DFT results

an adlayer of tmm on Ru/Si-terminated CsCl-type RuSi(110) (0.97 nm² cell, tmm: trimethylenemethane) was studied in optB88-vdW//rev-vdW-DF2 (remark: not checked against measurements; the surface itself rearranges; a forced packing, past saturation), where its mean formation energy per adsorbate at 6.2 per nm², against CH4(g) and H2(g) equals 5.55 eV. Within PBE0-D3(BJ)//ωB97X-D3(BJ), the gas-phase ligand exchange ScCp2Cl + AlH3 → ScHCp2 + AlH2Cl (remark: not checked against measurements) is found to have a ΔH of reaction at 298 K of 53.9 kJ mol⁻¹.